DFT results

r²SCAN run on hafnium zinc nitride (Hf3Zn3N) (space group Fd-3m, No. 227), (100) surface plane, outermost layer 4 Hf, subsurface Hf and, on the other side, outermost layer Hf, subsurface 2 Zn finished: mean E_surf = 2.11 J m⁻², average tensile surface stress (τ11 + τ22)/2 = 1.7 N/m
r²SCAN run on Cu3MnS4 (space group I-42m), (101) surface, ending in S over Cu, S and Mn and, on the other side, ending in Cu over S, Cu, S and Mn finished: mean E_surf = 0.58 J m⁻², average tensile surface stress (τ11 + τ22)/2 = 0.1 N/m
r²SCAN run on scandium sulfide (Sc4S3) (space group Cmmm, No. 65), (010) surface plane, outermost layer Sc2S2, subsurface Sc2S and, on the other side, outermost layer Sc2S, subsurface Sc2S2 finished: mean E_surf = 0.78 J m⁻², average tensile surface stress (τ11 + τ22)/2 = 1.6 N/m
r²SCAN run on (102) intermetallic Sc2PtCuGa4 surface (space group Amm2, No. 38), outermost layer Sc, subsurface 2 Ga and, on the other side, outermost layer Sc, subsurface Ga finished: mean E_surf = 1.44 J m⁻², average tensile surface stress (τ11 + τ22)/2 = 1.9 N/m
r2SCAN+rVV10 run on tin oxide (Sn5O6) (space group P2_1/c, No. 14), (100) surface plane, outermost layer Sn, subsurface O, O, Sn and O and, on the other side, outermost layer Sn, subsurface O and O finished: mean E_surf = 0.22 J m⁻², cleavage energy per unit area = 27.0 meV Å⁻², average tensile surface stress (τ11 + τ22)/2 = -0.1 N/m
r2SCAN+rVV10 run on tin bismuth arsenide (Sn3BiAs4) (space group Cmmm, No. 65), (110) surface plane, outermost layer 2 As, subsurface 2 Sn and, on the other side, outermost layer SnBi, subsurface 2 As finished: mean E_surf = 0.64 J m⁻², average tensile surface stress (τ11 + τ22)/2 = 1.8 N/m
r²SCAN run on NiSi64 (space group P-43m), (110) surface, ending in NiSi16 over 16 Si and, on the other side, ending in 16 Si over 16 Si and 16 Si finished: mean E_surf = 1.64 J m⁻², average tensile surface stress (τ11 + τ22)/2 = 0.7 N/m
r2SCAN+U run on barium manganese oxide (BaMn2O3) (space group Immm, No. 71), (001) surface plane, outermost layer BaO, subsurface Mn and, on the other side, outermost layer Mn, subsurface O finished: mean E_surf = 0.95 J m⁻², unoccupied surface-state depth (Ec − Ess) = 0.40 eV, average tensile surface stress (τ11 + τ22)/2 = 2.0 N/m
r²SCAN run on (10-11) P3-NaVS2 surface, outermost layer S, subsurface V and, on the other side, outermost layer S, subsurface Na and V finished: mean E_surf = 0.67 J m⁻², average tensile surface stress (τ11 + τ22)/2 = 0.8 N/m
r²SCAN run on (10-14) 57R-SiC surface, outermost layer Si (out of Si4C4), subsurface C (out of SiC), Si (out of SiC), half a layer of Si4C4, 2 C (out of SiC2), 2 Si, C, Si, half a layer of C, SiC (out of Si2C) and Si and, on the other side, outermost layer Si (out of Si2C), subsurface half a layer of C, Si (out of SiC2), C, half a layer of Si4C4, Si, SiC, C (out of SiC), Si (out of SiC), C, Si3C4 (out of Si4C4) and Si finished: mean E_surf = 3.84 J m⁻², average tensile surface stress (τ11 + τ22)/2 = -0.9 N/m; vs measured: SiC (phase not stated): mean surface energy = 2.8 J/m² (ceramic)
r²SCAN run on yttrium nickel silicide (YNi6Si6) (space group P-4b2, No. 117), (100) surface plane, outermost layer 2 Y, subsurface Ni and, on the other side, outermost layer Ni, subsurface Si, Si, Ni and NiSi finished: mean E_surf = 1.80 J m⁻², average tensile surface stress (τ11 + τ22)/2 = 2.1 N/m
r²SCAN run on (111) half-Heusler ScNiSb surface (space group F-43m, No. 216), outermost layer Sb, subsurface Ni and, on the other side, outermost layer Sc, subsurface Ni finished: mean E_surf = 1.76 J m⁻², average tensile surface stress (τ11 + τ22)/2 = 0.9 N/m
r²SCAN run on Zr4ON (space group I41md), (101) surface, ending in Zr over Zr2O, Zr and N and, on the other side, ending in O over Zr finished: mean E_surf = 1.67 J m⁻², average tensile surface stress (τ11 + τ22)/2 = 1.5 N/m
r²SCAN run on Ta3GaC2 (space group P63/mmc), (10-11) surface, ending in Ga (out of GaC) over Ta, Ta, C (out of GaC), Ta, C, GaC and Ta and, on the other side, ending in Ta over C, Ga (out of GaC), Ta, Ta, Ta, C (out of GaC) and C finished: mean E_surf = 2.39 J m⁻², average tensile surface stress (τ11 + τ22)/2 = 3.0 N/m
r²SCAN run on (100) intermetallic La4MgCo surface (space group F-43m, No. 216), outermost layer half a layer of Mg, subsurface La and, on the other side, outermost layer half a layer of Mg, subsurface 2 Co finished: mean E_surf = 0.84 J m⁻², average tensile surface stress (τ11 + τ22)/2 = 0.2 N/m
r²SCAN run on Y2Ru2In (space group Immm), (011) surface, ending in In over YRu and, on the other side, ending in YRu over YRu finished: mean E_surf = 1.45 J m⁻², average tensile surface stress (τ11 + τ22)/2 = 1.2 N/m
r²SCAN run on (110) intermetallic MnAl10 surface (space group Fd-3m, No. 227), outermost layer 3 Al (out of 5 Al), subsurface MnAl and, on the other side, outermost layer 2 Al, subsurface 2 Al (out of 5 Al) and MnAl5 finished: mean E_surf = 1.06 J m⁻², average tensile surface stress (τ11 + τ22)/2 = 2.1 N/m
r²SCAN run on magnesium silicide (Mg15Si) (space group P-6m2, No. 187), (10-11) surface plane, outermost layer 4 Mg, subsurface 4 Mg and Mg3Si and, on the other side, outermost layer 4 Mg, subsurface Mg3Si finished: mean E_surf = 0.70 J m⁻², average tensile surface stress (τ11 + τ22)/2 = 1.3 N/m
r²SCAN run on (111) intermetallic Cr3Pt surface (space group Pm-3n, No. 223), outermost layer 3 Cr, subsurface Pt and, on the other side, outermost layer Pt, subsurface 3 Cr finished: mean E_surf = 2.11 J m⁻², average tensile surface stress (τ11 + τ22)/2 = 0.1 N/m
r²SCAN run on calcium gallium oxide (Ca2Ga2O5) (space group Ima2, No. 46), (110) surface plane, outermost layer half a layer of Ga, subsurface CaO finished: mean E_surf = 1.28 J m⁻², average tensile surface stress (τ11 + τ22)/2 = 0.8 N/m
r²SCAN run on CrAs (space group P63/mmc), (0001) surface, ending in As over Cr and, on the other side, ending in Cr over As finished: mean E_surf = 1.71 J m⁻², average tensile surface stress (τ11 + τ22)/2 = -0.1 N/m
r²SCAN run on (100) C15 LuRh2 surface, outermost layer Lu, subsurface 2 Rh and, on the other side, outermost layer 2 Rh, subsurface Lu finished: mean E_surf = 2.12 J m⁻², average tensile surface stress (τ11 + τ22)/2 = 2.1 N/m
r²SCAN run on V5MoFe2 (space group I4/mmm), (110) surface, ending in V2Fe2 over V3Mo and, on the other side, ending in V3Mo over V2Fe2 finished: mean E_surf = 2.66 J m⁻², average tensile surface stress (τ11 + τ22)/2 = 1.5 N/m
r²SCAN run on Bi4O4Se3 (space group Amm2), (102) surface, ending in O over Bi and, on the other side, ending in Se over O finished: mean E_surf = 0.49 J m⁻², average tensile surface stress (τ11 + τ22)/2 = 0.9 N/m
r²SCAN run on Ba4SrGa5Sn (space group P-6m2), (10-10) surface, ending in half a plane of Ba over 2 Ga and, on the other side, ending in half a plane of Ba over Ga finished: mean E_surf = 0.69 J m⁻², average tensile surface stress (τ11 + τ22)/2 = 0.5 N/m
r²SCAN run on (001) intermetallic Mn3Pd7 surface (space group C2/m, No. 12), outermost layer Mn, subsurface Pd and Pd and, on the other side, outermost layer Pd, subsurface Pd and Pd finished: mean E_surf = 1.79 J m⁻², average tensile surface stress (τ11 + τ22)/2 = 1.1 N/m
r²SCAN run on copper iron tin sulfide (Cu2FeSnS4) (space group P-42m, No. 111), (111) surface plane, outermost layer 3 S, subsurface S and, on the other side, outermost layer Cu2FeSn, subsurface S finished: mean E_surf = 0.43 J m⁻², average tensile surface stress (τ11 + τ22)/2 = 0.4 N/m
r²SCAN run on MgSi23 (space group Pm-3n), (110) surface, ending in 2 Si over 2 Si, Si and Si and, on the other side, ending in Si over Si and 2 Si finished: mean E_surf = 1.16 J m⁻², average tensile surface stress (τ11 + τ22)/2 = -0.6 N/m
r2SCAN+rVV10 run on (110) ordered Hg0.5Zn0.5Se surface (space group Pna2_1, No. 33), outermost layer ZnSe, subsurface ZnSe and, on the other side, outermost layer Se, subsurface Zn finished: mean E_surf = 0.41 J m⁻², average tensile surface stress (τ11 + τ22)/2 = 0.3 N/m
r²SCAN run on (11-21) intermetallic LaMgZn surface (space group P-62m, No. 189), outermost layer MgZn, subsurface La and, on the other side, outermost layer 2 Zn, subsurface 2 La finished: mean E_surf = 0.92 J m⁻², average tensile surface stress (τ11 + τ22)/2 = 0.6 N/m
r²SCAN run on CrTi3S6 (space group R-3), (0001) surface, ending in Cr over 3 S and, on the other side, ending in 3 S over Ti finished: mean E_surf = 0.68 J m⁻², average tensile surface stress (τ11 + τ22)/2 = -0.5 N/m
r²SCAN run on nickel vanadium sulfide (NiV4S8) (space group C2/m, No. 12), (001) surface plane, outermost layer S, subsurface S and 2 V and, on the other side, outermost layer 2 S, subsurface V finished: mean E_surf = 0.62 J m⁻², average tensile surface stress (τ11 + τ22)/2 = 1.0 N/m